DFT results

HfTiSSe3 [P3m1] by GGA-PBEsol → average DOS within approximately ±0.2 eV of the Fermi level 0.168 states/eV per atom
Ni2TiLa [Amm2] by r²SCAN (remark: doubtful: the average over energy may be far from the value at the Fermi level itself, and can even change the other way) → average DOS within approximately ±0.2 eV of the Fermi level 0.952 states/eV per atom
Nb2PdTe6 [C2/m] by vdW-DF3-opt2 → average DOS within approximately ±0.2 eV of the Fermi level 0.291 states/eV per atom
MgRh3In2 [P-3m1] by LDA → average DOS within approximately ±0.2 eV of the Fermi level 0.253 states/eV per atom
BaSc2Ag3 [P4/mmm], on the lattice of BaY2Ag3 by GGA-PBEsol → average DOS within approximately ±0.2 eV of the Fermi level 0.867 states/eV per atom, direction-averaged Drude plasma frequency 3.576 eV, in-plane Drude plasma frequency 4.011 eV, bare c-axis plasma frequency ωp,c 2.489 eV, orientationally averaged ρλ figure of merit 15.54 10⁻¹⁶ Ω m², product of resistivity and electron mean free path in the ab plane 12.82 10⁻¹⁶ Ω m²
Al4ZnIr5 [P4/mmm] by r²SCAN → average DOS within approximately ±0.2 eV of the Fermi level 0.116 states/eV per atom
RuIrMoW [Pmmm] by r2SCAN+SOC → average DOS within approximately ±0.2 eV of the Fermi level 0.739 states/eV per atom, average electron speed at the Fermi level 6.038 10⁵ m/s
ordered Ge0.5Sn0.5 [Pmma] by GGA-PBEsol → average DOS within approximately ±0.2 eV of the Fermi level 0.099 states/eV per atom, G_VRH 27.63 GPa, isotropic Young's modulus in the Voigt–Reuss–Hill (VRH) scheme 70.33 GPa, ν_VRH 0.273, empirical Vickers hardness estimate 4.173 GPa, polycrystalline P-wave velocity 3.989 km/s
Sn3Se2 [I4/mmm] by HISS → average DOS within approximately ±0.2 eV of the Fermi level 0.288 states/eV per atom
SnTi2 [P63/mmc], +1.5% equibiaxial strain in (0001) by r2SCAN-L → average DOS within approximately ±0.2 eV of the Fermi level 0.597 states/eV per atom, strain-induced change in total energy 7.140 meV/atom, mean in-plane stress σ∥ (positive = tensile) 4.204 GPa
B2 LaMg by HSE06 → average DOS within approximately ±0.2 eV of the Fermi level 0.883 states/eV per atom, average electron speed at the Fermi level 3.924 10⁵ m/s
CoV [Pm-3m] by optB86b-vdW → average DOS within approximately ±0.2 eV of the Fermi level 1.108 states/eV per atom, average electron speed at the Fermi level 2.593 10⁵ m/s, spin polarization near the Fermi level 66.70 %, maximum local spin moment 1.177 Bohr magnetons
Sr4As2N [I4/mmm], same cell size and shape as Sr4Au2N by optB88-vdW → average DOS within approximately ±0.2 eV of the Fermi level 0.743 states/eV per atom
Al3VZr2 [R-3m], -2.4% strain applied along the [0001] axis by GGA-PBEsol → average DOS within approximately ±0.2 eV of the Fermi level 1.012 states/eV per atom, maximum local spin moment 0.000 Bohr magnetons, strain-induced change in total energy 6.555 meV/atom, uniaxial tensile stress (negative in compression) -5.108 GPa
ScYB4 [Immm] by HISS → average DOS within approximately ±0.2 eV of the Fermi level 0.218 states/eV per atom
Mn2ScSi2 [I4/mmm] by TM → average DOS within approximately ±0.2 eV of the Fermi level 0.572 states/eV per atom, spin polarization near the Fermi level -0.58 %, maximum local spin moment 1.938 Bohr magnetons